Computed values

formula; space group; system; theory; remark; result
NbMoCu3Al3; Pmm2; +2.4% uniaxial strain along [001]; HSE12; -; electronic DOS in a window of about ±0.2 eV centered on the Fermi energy 0.302 states/eV per atom
Ce2Ir3PdSi4; P-4m2; at 2.5 GPa; HSE12; -; "electronic DOS in a window of about ±0.2 eV centered on the Fermi energy 0.384 states/eV per atom; spin polarization near EF 6.39 %; maximum spin magnetic moment on a single atom 0.958 Bohr magnetons"
TaNbGe; No. 189; -; MS-B86bl; -; electronic DOS in a window of about ±0.2 eV centered on the Fermi energy 0.905 states/eV per atom
UCo₅Si₃; No. 123; +2.25% isotropic strain within the (001) plane; AM05; -; "electronic DOS in a window of about ±0.2 eV centered on the Fermi energy 1.631 states/eV per atom; spin polarization near EF 27.81 %; maximum spin magnetic moment on a single atom 1.269 Bohr magnetons"
AgRu₇; No. 225; -; optB86b-vdW; doubtful; electronic DOS in a window of about ±0.2 eV centered on the Fermi energy 1.276 states/eV per atom
Ir₂Ni; No. 164; -; vdW-DF2; -; "electronic DOS in a window of about ±0.2 eV centered on the Fermi energy 1.563 states/eV per atom; mean Fermi speed 3.435 10⁵ m/s"
Co₂AlSi₂; No. 164; -3% isotropic strain within the (0001) plane; AM05; -; electronic DOS in a window of about ±0.2 eV centered on the Fermi energy 0.259 states/eV per atom
MgScIr₄; No. 216; +0.5% uniaxial deformation along [111]; HSE06; -; "electronic DOS in a window of about ±0.2 eV centered on the Fermi energy 0.636 states/eV per atom; strain-induced change in total energy 0.398 meV per atom; uniaxial stress (tension positive) 1.526 GPa"
MoCl₃; No. 221; under an applied pressure of 0.5 GPa; r²SCAN; -; "electronic DOS in a window of about ±0.2 eV centered on the Fermi energy 1.169 states/eV per atom; mean Fermi speed 3.611 10⁵ m/s"
Zr₆PdBi₂; No. 189; -; WC; -; electronic DOS in a window of about ±0.2 eV centered on the Fermi energy 0.733 states/eV per atom
Ba2SnAs2; Immm; -; GGA-PBEsol; -; electronic DOS in a window of about ±0.2 eV centered on the Fermi energy 0.328 states/eV per atom
Sr₂Au₃AlGe₄; No. 115; +0.8% uniaxial deformation along [001]; GGA-PBEsol; -; "electronic DOS in a window of about ±0.2 eV centered on the Fermi energy 0.303 states/eV per atom; strain-induced change in total energy 0.220 meV per atom; uniaxial stress (tension positive) 0.405 GPa"
HfZrCo₂Au₂Zn₂; No. 115; -; HSE06; -; "electronic DOS in a window of about ±0.2 eV centered on the Fermi energy 0.183 states/eV per atom; spin polarization near EF 56.76 %; maximum spin magnetic moment on a single atom 1.912 Bohr magnetons"
Ca2MgAg4Al3; P-4m2; -; LDA; -; electronic DOS in a window of about ±0.2 eV centered on the Fermi energy 0.472 states/eV per atom
TaTiSi; No. 129; -; r²SCAN+rVV10; -; electronic DOS in a window of about ±0.2 eV centered on the Fermi energy 0.507 states/eV per atom
Sr₂Au₃AlGa₄; No. 115; -; WC; -; electronic DOS in a window of about ±0.2 eV centered on the Fermi energy 0.427 states/eV per atom
NbSn₂S₅Se; No. 156; -0.75% uniaxial deformation along [112̄0]; TM; -; electronic DOS in a window of about ±0.2 eV centered on the Fermi energy 0.268 states/eV per atom
PbNiO₃; No. 221; -; MN15-L; -; electronic DOS in a window of about ±0.2 eV centered on the Fermi energy 0.600 states/eV per atom
Pb₃HgTe₄; No. 123; under an applied pressure of 2 GPa; GGA-PBEsol; doubtful: the average over energy may be far from the value at the Fermi level itself, and can even change the other way; electronic DOS in a window of about ±0.2 eV centered on the Fermi energy 0.351 states/eV per atom
Zr5Te4; I4/m; -1.5% biaxial strain in the (001) plane; r²SCAN; -; "electronic DOS in a window of about ±0.2 eV centered on the Fermi energy 0.551 states/eV per atom; strain-induced change in total energy 4.968 meV per atom; avg. in-plane stress (+ = tension) -2.151 GPa"
infinite-layer LaNiO₂; -; -; HSE06; -; "electronic DOS in a window of about ±0.2 eV centered on the Fermi energy 0.061 states/eV per atom; spin polarization near EF 71.94 %; maximum spin magnetic moment on a single atom 1.023 Bohr magnetons"
cubic perovskite BaPbO₃; -; -; HSE06; -; electronic DOS in a window of about ±0.2 eV centered on the Fermi energy 0.084 states/eV per atom
hexagonal Pd2Ge; P-62m; -; r²SCAN; -; electronic DOS in a window of about ±0.2 eV centered on the Fermi energy 0.216 states/eV per atom
rock-salt HgSe; -; under an applied pressure of 1.5 GPa; HSE06; -; "electronic DOS in a window of about ±0.2 eV centered on the Fermi energy 0.392 states/eV per atom; mean Fermi speed 6.788 10⁵ m/s"
Fe₄IrCoGe₂; No. 115; -; PBEsol+SOC; -; "electronic DOS in a window of about ±0.2 eV centered on the Fermi energy 0.511 states/eV per atom; maximum spin magnetic moment on a single atom 2.684 Bohr magnetons; largest magnitude of the atomic orbital moment μL 0.065 Bohr magnetons"
Ga₃TiSn₂N₂; No. 156; same cell size and shape as Sc₃TiSn₂N₂; r²SCAN; -; electronic DOS in a window of about ±0.2 eV centered on the Fermi energy 0.312 states/eV per atom
Sc₅Ag₄Zn; No. 123; -4.5% uniaxial deformation along [110]; r²SCAN+SOC; -; electronic DOS in a window of about ±0.2 eV centered on the Fermi energy 0.729 states/eV per atom
TaPd; No. 166; -; LDA+SOC; -; "electronic DOS in a window of about ±0.2 eV centered on the Fermi energy 0.773 states/eV per atom; mean Fermi speed 5.174 10⁵ m/s; arithmetic mean of the Voigt and Reuss shear moduli 74.97 GPa; isotropic Young's modulus in the Voigt–Reuss–Hill (VRH) scheme 202.8 GPa; energy relative to the P4/nmm phase 216.2 meV per atom; Poisson's ratio from the Hill-averaged bulk and shear moduli 0.353"
CuSnSb; I4mm; -; rVV10; -; "electronic DOS in a window of about ±0.2 eV centered on the Fermi energy 0.485 states/eV per atom; mean Fermi speed 7.819 10⁵ m/s"
VBSe; R-3m; -; r²SCAN+rVV10; -; electronic DOS in a window of about ±0.2 eV centered on the Fermi energy 0.324 states/eV per atom
TaPtS2Se2; P2/m; at 8 GPa; rev-vdW-DF2; -; electronic DOS in a window of about ±0.2 eV centered on the Fermi energy 0.514 states/eV per atom
Mn5Pb2Al; I4/mmm; -; r²SCAN; -; "electronic DOS in a window of about ±0.2 eV centered on the Fermi energy 0.484 states/eV per atom; spin polarization near EF -27.50 %; maximum spin magnetic moment on a single atom 3.943 Bohr magnetons"